Simulation summary

a-InGaZnO4, Zn atom (bonded to 4 O; 3.58 Å from the defect) at an O vacancy holding one H (charge -1; as H on metal; the missing O was bonded to 1 Ga and 2 Zn; nearest metals Zn at 1.9 Å, Ga at 2.0 Å, Zn at 2.1 Å, Ga at 2.6 Å and Zn at 2.9 Å) / LAK on r2SCAN geometries (remark: such values missed their lab check; a learned potential made the glass; metals trap two of the electrons, and in HSE06 such forms are almost never as stable as charge +1; includes a lasting rearrangement of the glass) / ⁶⁷Zn quadrupole coupling C_Q (eQV_zz/h): -19.2 MHz